We ran G0W0@ωB97X-D3(BJ)//ωB97X-D3(BJ) on gaseous Et2O (name: diethyl ether) and found that its binding energy of occupied level 1 (counted from the highest, with levels of like energy grouped) is 10.0 eV, its binding energy of occupied level 2 (counted from the highest, with levels of like energy grouped) is 11.8 eV, its binding energy of occupied level 3 (counted from the highest, with levels of like energy grouped) is 12.6 eV, its binding energy of occupied level 4 (counted from the highest, with levels of like energy grouped) is 12.6 eV, its binding energy of occupied level 5 (counted from the highest, with levels of like energy grouped) is 13.5 eV and its binding energy of occupied level 6 (counted from the highest, with levels of like energy grouped) is 14.2 eV.
We ran transition-state theory on RPBE//r2SCAN+rVV10 on the reaction Co(CO)3(NO) → Co(CO)2(NO)* + CO (neutral ligand's displacement) on β-Si$_{3}$N$_{4}$(0001) with 6.0 surface NH$_{2}$ and 6.0 surface NH species per square nanometre (1.50 nm² supercell) (remark: not checked against measurements; a higher saddle may lie on the way) and found that its log10 of the rate of crossing the barrier in s⁻¹ (from the gas at 1 Torr, per free site, 100 °C) is -20.7, its log10 of the rate of crossing the barrier in s⁻¹ (from the gas at 1 Torr, per free site, 200 °C) is -16.1, its log10 of the rate of crossing the barrier in s⁻¹ (from the gas at 1 Torr, per free site, 300 °C) is -13.1 and its log10 of the rate of crossing the barrier in s⁻¹ (from the gas at 1 Torr, per free site, 400 °C) is -10.9.
We ran r²SCAN on a single Ir impurity in OSG (SiCOH) with a CH3/Si ratio of 1 (average of the lowest-energy sites of the cells) (remark: not checked against measurements; the glass is a bond-switching model; inside a band) and found that its transition level above valence band (+2/+1) is -0.57 eV.
We ran rev-vdW-DF2 on the reaction Ni(CH3CH(CH2)CH3)Cl* → NiCl* + CH3CH(CH2)CH3* on Al-terminated Ni2Al3(10-11) (remark: this method missed its lab check) and found that its activation barrier from the adsorbed reactant is 0.22 eV.
We ran RPBE ΔSCF on r2SCAN+rVV10 geometries on an O atom (bonded to O, and to Ti of the surface; one of 2 alike) of intact adsorbed O3 on TiN(111), with a full layer of NH in the places of the next N (coverage 1.08 per nm²) (remark: its lab check passed, but had no case like this; an idealized termination; at best metastable, as a reacted form is lower; a bond of the surface opens) and found that its core-level O 1s binding energy (from the Fermi level, calibrated to one measured line) is 531.11 eV.
When an O atom (bonded to 2 In and 2 Zn; 3.13 Å from the defect) at an O vacancy holding one H (charge +1; as H on metal; the missing O was bonded to 2 In and 1 Zn; nearest metals Zn at 2.0 Å, In at 2.1 Å, In at 2.5 Å, Zn at 2.8 Å and Zn at 3.2 Å) in amorphous In-Zn oxide (In:Zn = 1:5) is calculated with r²SCAN (remark: not checked against measurements; a learned potential made the glass; without the cell's charged background, about 0.2 eV higher per unit of positive charge; with the core hole its sign may differ), the initial-state O 1s binding-energy shift (relative to its element's mean in the defect-free film) is 0.18 eV and the initial-state O 1s binding-energy shift (relative to the same atom without the defect) is 0.05 eV.
We ran rev-vdW-DF2 on an isolated H adatom on the bare RuO$_{2}$(110) surface (remark: the same calculation in r2SCAN+rVV10 missed its lab check on barriers) and found that its hopping diffusion barrier in the second easiest direction is 2.162 eV.
When the first intermediate in the aqueous cleavage of the Si-O bond of Si(OH)F2-OSiH3 (a cluster model of SiO2) by acid hydrolysis with H3O⁺ (4 further explicit waters, etchant at 1 mol/L, associative path; at this point: adduct) is calculated with B3LYP-D4/C-PCM, the Si-O distance (bond to the leaving group) is 1.638 Å.